DFT results

monoclinic HfO$_{2}$ in P2$_{1}$/c, Os$_\text{Hf}$ center, charge +1, spin 3/2, about C1 symmetry, nucleus: O with 1 Os at 1.95 Å and 2 Hf at 2.19 to 2.22 Å, 1.95 Å from the atom with the most spin | HSE | ¹⁷O isotropic hyperfine coupling constant -3.60 MHz | anisotropic ¹⁷O hyperfine coupling constant b (A∥ = a + 2b) -5.07 MHz | ¹⁷O C$_{Q}$ -5.04 MHz | EFG asymmetry (V$_{xx}$ − V$_{yy}$)/V$_{zz}$ 0.19 | net spin within the atom's Voronoi cell 0.172 electrons | local s-channel spin population (PAW-sphere projection) 0.002 electrons